Calculated properties

lithium niobite (LiNbO2) / HSE / calculated band gap 2.44 eV